First-principles data

AlFeMn$_6$O$_2$ in Fm-3m by r2SCAN meta-GGA → energy of formation -0.5 eV/atom
AgNi$_2$Co$_3$Sb$_6$ in R-3 by DFT (PBEsol) → energy of formation -0.2 eV/atom
Al$_2$SrS$_4$ in I422 by PET-MAD-S 1.6 (machine-learned potential) → energy of formation -1.7 eV/atom
Be$_2$Cd$_3$STe$_4$ in Cm by PET-OMAD-S (machine-learned potential) → energy of formation -0.4 eV/atom
LuFeSi in P4/nmm by optB88-vdW (remark: doubtful: it includes the strain energy of another functional's geometry) → energy of formation -0.6 eV/atom
MgAl2GeO6 in R-3 by r2SCAN meta-GGA → energy of formation -2.8 eV/atom
Cu$_6$Rh in R-3m by r2SCAN meta-GGA → energy of formation 0.0 eV/atom
Si$_3$C$_2$ in I-4m2 by DFT-LDA (remark: doubtful: it includes the strain energy of another functional's geometry) → energy of formation 0.6 eV/atom
In$_5$Ni in Pmma by MACE-MPA-0 (machine-learned potential) → energy of formation 0.0 eV/atom
Si$_3$GeC$_4$ in Cm, Cm ordering, 38% unlike pairs by PET-MAD-S 1.6 (machine-learned potential) → energy of formation -0.2 eV/atom
Cs$_6$H$_2$ClF$_3$ in Cm by HSE06 hybrid DFT → energy of formation -1.7 eV/atom
C$_{10}$H$_8$ClP$_3$ in P-1 by DFT-LDA (remark: doubtful: it includes the strain energy of another functional's geometry) → energy of formation 0.1 eV/atom
In$_5$N$_2$P$_2$Sb in R3m by DFT (PBEsol) → energy of formation 0.1 eV/atom
WRh3 in I4/mmm by mBEEF → energy of formation -0.3 eV/atom
Sn$_2$In$_5$ in C2/m by SG4 (remark: doubtful: it includes the strain energy of another functional's geometry) → energy of formation 0.0 eV/atom
Ti3MoCo2Si2Ge in Imm2 by DFT (PBEsol) → energy of formation -0.8 eV/atom
HfBi$_2$Cu$_2$O$_4$SeS in Cmcm by MACE-MPA-0 (machine-learned potential) → energy of formation -1.5 eV/atom
NbWTa2Te8 in Pmm2 by r2SCAN+rVV10 → energy of formation -0.3 eV/atom
Ni$_6$TiAs in P4/mmm by MACE-MPA-0 (machine-learned potential) → energy of formation -0.3 eV/atom
BeCd5Se6 in P3m1 by DFT (PBEsol) → energy of formation -0.5 eV/atom
Hf3ZrSi2Te2 in P3m1 by MACE-MPA-0 (machine-learned potential) → energy of formation -0.8 eV/atom
Ba2ZrHfO6 in P4/mmm by MACE-MPA-0 (machine-learned potential) → energy of formation -3.5 eV/atom
Nb$_3$Ta$_5$ in Im-3m by PET-OMat-S (machine-learned potential) → energy of formation 0.0 eV/atom
Pb$_3$Sn in Pmmn by r2SCAN meta-GGA → energy of formation 0.1 eV/atom
LiNaFr$_2$Se$_2$ in P-4m2 by r2SCAN meta-GGA → energy of formation -1.3 eV/atom
Hg$_2$SiTe$_4$ in I-42m by SG4 → energy of formation -0.1 eV/atom
Mo$_5$TaTi$_2$ in P4$_2$/mmc by DFT-LDA (remark: doubtful: it includes the strain energy of another functional's geometry) → energy of formation -0.1 eV/atom
AlPt$_{12}$Si$_3$ in P4/mmm by DFT (PBEsol) → energy of formation -0.5 eV/atom
CdZn$_5$SiO$_8$ in Immm by r2SCAN meta-GGA → energy of formation -1.8 eV/atom
MgHg2Zn2Te5 in R3m, R3m order with 21% unlike pairs by DFT (PBEsol) → energy of formation -0.4 eV/atom
Al$_2$ZnO$_4$ in Cmcm by SevenNet-0 (machine-learned potential) → energy of formation -2.5 eV/atom; vs experiment: Al2ZnO4 (cubic, Fd-3m): formation enthalpy -2071.1 kJ/mol (298 K)
Hg$_2$Au$_4$Y in I4/mmm by r2SCAN meta-GGA → energy of formation -0.3 eV/atom